First-principles data

According to r²SCAN+rVV10, polar orthorhombic (Pca21) Hf0.5Zr0.5O2 with Zn on 3.12% of the cation sites and compensating vacancies on 1.56% of the O sites ((111) film at +2% biaxial strain, one quasi-random Zr16Hf15ZnO63 cell) has a Q_Bader(Zn), mean of 1.36 e, a Q_Bader(Hf), mean of 2.73 e, a Q_Bader(Zr), mean of 2.69 e and a Q_Bader(O), mean of -1.36 e.

According to HSE06 on r²SCAN geometries, a Zn atom (bonded to 4 O at 1.92 to 2.22 Å) (the higher in coupling of 2 such) in a-Ga-Zn-O (cation ratio Ga:Zn = 1:1) (melt-quench model no. 5, without defects) (remark: such values missed their lab check; a learned potential made the glass) has a ⁶⁷Zn C_Q of 30.2 MHz.

At the DFT-r2SCAN level, H interstitial in an amorphous In-Si mixed oxide (In:Si = 5:1 by moles of metal) (E_F at CBM, ½H2 as reference state, 155-atom structure no. 4) (remark: a learned potential made the glass; not checked against measurements) shows a min. E_f over sites (charge state +1) of -1.46 eV and a ΔE_f(q = -1) at the lowest-energy site, with q = -1 limited to the hydride of 0.97 eV.

According to LAK on r²SCAN geometries, an O atom (bonded to 1 In, 1 Ga and 2 Zn; 3.22 Å from the defect) at an O vacancy holding one H (charge -1; as H on metal; the missing O was bonded to 1 In and 3 Zn; nearest metals Zn at 1.7 Å, Zn at 1.9 Å, Zn at 2.0 Å, In at 2.4 Å and Zn at 3.6 Å) in amorphous InGaZnO_x (In/Ga/Zn molar ratio 1/1/4) (remark: such values missed their lab check; a learned potential made the glass; it may ionize in a larger cell; metals trap two of the electrons, and in HSE06 such forms are almost never as stable as charge +1; includes a lasting rearrangement of the glass) has an oxygen-17 quadrupolar coupling C_Q of 2.79 MHz.

At the BEEF-vdW on rev-vdW-DF2 geometries level, an ordered monolayer of the sulfonic acid C6H6O3S (R-SO3H → RSO3* + ½ H2, R = phenyl) on clean Co(0001) (remark: this kind of calculation missed its lab check) shows a grafting density σ with minimum energy per molecule (σ = 3.17, 3.81 or 4.76) of 3.81 molecules/nm².

According to rev-vdW-DF2, N(CH3)2 adsorbed on Mo(321) with an O precoverage of 13.2 nm⁻² (slab area 1.67 × 10⁻¹⁴ cm² per cell) (remark: the layer has a lower arrangement that the search missed) has a minimum adsorbate–surface N–Mo distance of 2.12 angstrom, a longest carbon-hydrogen bond length in the adsorbate of 1.10 angstrom and a r(C–N) within the adsorbate of 1.49 angstrom.

At the r²SCAN+rVV10 level, vacancy-compensated Ho-doped ZrO2 (monoclinic, P21/c) with 6.25% Ho on cation sites and 1.56% vacancies on O sites (cell and ions relaxed to zero stress, single Zr30Ho2O63 SQS cell) shows a lattice angle β of 99.2 ° and a cell volume per cation of 35.52 Å3.

According to r²SCAN ΔSCF on HSE06 geometries, a Ga atom (bonded to 3 As at 2.46 to 2.51 Å and 1 Ga at 2.49 Å; bonded to the added Ga; 6.5 Å into the Al0.25Ga0.75As from the interface) at Ga on As's site (charge -1; spin moment 1 μB; 4.9 Å into the Al0.25Ga0.75As from the interface) in a stack of fully strained Al0.25Ga0.75As on (001) GaAs (remark: atoms' shifts narrowly missed their lab check; one small model of the interface; the alloy is an ordered stand-in; the mean of any spin-split line; not converged with the cell's size; includes this model's interface dipole) has a ΔBE(Ga 2p) vs. the interior average of defect-free GaAs of -0.78 eV.